Calculations on orthorhombic HfZrAu$_3$In$_3$ (space group Fmm2) with DFT (PBE) yield an average distance from Hf to its 12 nearest neighbors of 3.063 angstrom.
With DFT (r2SCAN), we obtain for monoclinic Si$_{12}$ON$_{15}$ (space group Pm) (remark: doubtful) a maximum local spin moment of 0.000 μ_B.
Calculations on the (010) orthorhombic HfTaNbC$_3$ surface (space group Imm2) (slab thickness = 4.5 Å) with DFT (PBEsol) yield a vacuum work function of 3.3 eV.
With PET-OMat-S (machine-learned potential), we obtain for $\mathrm{Ga_{Al}}^{×}$ (site 1 of 3) in trigonal GaAlNAs (space group P3m1) (vs. pure elements, 36 atoms/cell) a defect formation energy of 0.8 eV.
With PBE+D3, we obtain for a sheet of AuCuO4F2 (space group C2) (2 layers) an E$_{vac}$ − E$_{CBM}$ of 6.0 eV.
With PET-MAD-S 1.6 (machine-learned potential), we obtain for In2Ga3As5 (space group C2) a formation energy of -0.4 eV per atom.
Calculations on $\mathrm{La_{Th}}$ in zircon-type ThSiO$_4$ (1/8 substitution) with DFT (r2SCAN) yield a calculated largest energy gap near the Fermi level of 5.596 eV and a calculated HOMO-LUMO energy gap ΔE$_{HL}$ of 0.000 eV.
Calculations on the (010) orthorhombic FeCoNi surface (space group Imm2) (slab thickness = 3.5 Å) with DFT (PBEsol) yield a magnetization M of 1.8 Bohr magnetons per atom.